1. tetragonal LaPt2Zn2 (space group I4/mmm): vdW-DF2 bulk modulus 89 GPa
2. cubic Mn4N (space group Pm-3m): DFT-HSE06 density of states within about 0.2 eV of the Fermi level 0.516 states/eV per atom, spin polarisation near the Fermi level -81.85 %, largest spin moment on one atom 4.181 μB [experimental value: ordered moment 3.9 μB (for Mn, corner site, neutron diffraction)]
3. Mg2AgAlTe4 (space group I-42m), -1% biaxial strain in the (100) plane: evGW@r2SCAN theoretical band gap 3.31 eV
4. monoclinic Ag6Cu3AlIn2 (space group C2/m): DFT-r2SCAN theoretical band gap 0.00 eV
5. rhombohedral LiYbSe2 (space group R-3m): HSEsol (remark: 4f levels left out) theoretical band gap 2.29 eV
6. rhombohedral Sr2SBr2 (space group R-3m): BEEF-vdW (remark: without LO-TO splitting) highest zone-center phonon frequency 220 cm⁻¹
7. cubic Na2Se (space group Pn-3m): PET-OMAD-S (machine-learned potential) shear modulus (Hill average) 10.09 GPa, Young's modulus (Hill average) 23.52 GPa, elastic constant C11 13.98 GPa, elastic constant C12 10.61 GPa, elastic constant C44 26.12 GPa, Poisson's ratio (Hill average) 0.166
8. Na2MgHgF6 (space group R3), R3 order with 50% unlike pairs: rMS-RPBEl (remark: doubtful: it includes the strain energy of another functional's geometry) energy relative to the R3 order with 100% unlike pairs 4.559 meV/atom
9. ordered GeSe0.5Te0.5, nanosheet: DFT-HSE06 theoretical band gap 1.33 eV
10. VMnFe4 (space group F-43m), on the lattice of VMoFe4: BEEF-vdW (remark: doubtful) net magnetic moment 1.71 μB per atom
11. rhombohedral Sc3VRu4 (space group R-3m): rev-vdW-DF2 density of states within about 0.2 eV of the Fermi level 0.576 states/eV per atom
12. Pd7Hg (space group Fm-3m): DFT-PBEsol volume 15.1 Å³ per atom
13. tetragonal ordered Ta0.5Nb0.5Mo4 (space group P4/m), +0.5% biaxial strain in the (100) plane: DFT-PBEsol density of states within about 0.2 eV of the Fermi level 0.508 states/eV per atom, energy relative to the unstrained cell 0.925 meV/atom, mean in-plane stress, positive in tension 2.105 GPa
14. tetragonal Ag7Cu (space group P4/mmm): DFT-r2SCAN density of states within about 0.2 eV of the Fermi level 0.265 states/eV per atom
15. trigonal Ir2Ni (space group P-3m1), -1.5% biaxial strain in the (11-20) plane: MACE-MPA-0 (machine-learned potential) energy relative to the unstrained cell 11.37 meV/atom, mean in-plane stress, positive in tension -9.219 GPa
16. open-framework Si (Si24) (space group Cmcm), +2.25% shear strain between [010] and [100]: N12 energy relative to the unstrained cell 1.624 meV/atom, shear stress 1.122 GPa
17. rhombohedral ordered Cd0.75Zn0.25S0.5Te0.5 (space group R3m), +1% biaxial strain in the (0001) plane: optB88-vdW energy relative to the unstrained cell 1.760 meV/atom, mean in-plane stress, positive in tension 0.804 GPa
18. cubic Al (space group Pa-3): DFT-PBEsol (remark: doubtful) density of states within about 0.2 eV of the Fermi level 0.413 states/eV per atom
19. tetragonal MoCo4Al5 (space group P4/mmm): DFT-r2SCAN density of states within about 0.2 eV of the Fermi level 0.567 states/eV per atom
20. hexagonal YOs3B2 (space group P6/mmm): DFT-HSE06 density of states within about 0.2 eV of the Fermi level 0.435 states/eV per atom
21. rhombohedral InGaMgO4 (space group R3m), +0.8% biaxial strain in the (0001) plane: PBEsol0 theoretical band gap 4.26 eV
22. layered LiNiO2 (space group R-3m): DFT-PBEsol net magnetic moment 0.25 μB per atom
23. tetragonal Tl2MnSnTe4 (space group I-42m), -1% biaxial strain in the (001) plane: PBEsol+DMFT largest lasting moment of a d shell in the paramagnet 4.800 μB, largest instantaneous moment of a d shell 4.821 μB
24. trigonal ordered Mg0.125Cd0.5Zn0.375Te (space group P3m1): DFT-PBEsol mean electron effective mass 0.08 electron masses
25. rhombohedral As4SeS2 (space group R-3m): r2SCAN+rVV10 elastic constant C44 24.09 GPa, Poisson's ratio (Hill average) 0.252
26. BaPbNCl (space group Pmm2), at 4.5 GPa: DFT-r2SCAN longest distance from Pb to its first shell of neighbours 2.293 Å, change in volume -9.702 %
27. cubic SrAu4Sn (space group F-43m): PET-OMAD-S (machine-learned potential) volume 20.8 Å³ per atom
28. ZnHfN2 (space group P3m1): DFT-HSE06 theoretical band gap 3.36 eV
29. monoclinic Sn4C5 (space group C2/m), on the lattice of Sn4N5: DFT-PBEsol density of states within about 0.2 eV of the Fermi level 0.539 states/eV per atom
30. Ru4Pd4Ni (space group I4/mmm), +3% uniaxial strain along [001], other dimensions held: DFT-PBEsol reflectance at 589 nm 76.63 %, refractive index at 589 nm 2.618, extinction coefficient at 589 nm 5.633, refractive index at 193 nm 0.730, extinction coefficient at 193 nm 2.024
31. CsCdCoH6 (space group P312), at 3 GPa: MN12-L theoretical band gap 1.73 eV
32. tetragonal KAlSe2 (space group I-42d), at 2 GPa: GW (G0W0 from r2SCAN) theoretical smallest direct gap 4.537 eV